In experiments on CdS (P63mc), the electron affinity is 4.5 eV (n-type). the (112̄0) wurtzite cadmium monosulfide surface in P6₃mc (d_slab = 8.3 Å) was studied in DFT (PBE), where its EA equals 4.22 eV.
the (001) tetragonal scheelite bismuth vanadium tetraoxide surface (d_slab = 11.6 Å) was studied in r2SCAN meta-GGA, where its EA equals 5.04 eV.
A sheet of PtSeTe in P3m1 (number of layers: 1) was studied in PBE+D3(BJ) (remark: doubtful), where its EA equals 4.60 eV.
the (112̄0) sodium bismuth disulfide surface in R3̄m (d_slab = 8.0 Å) was studied in DFT (PBEsol), where its EA equals 2.99 eV.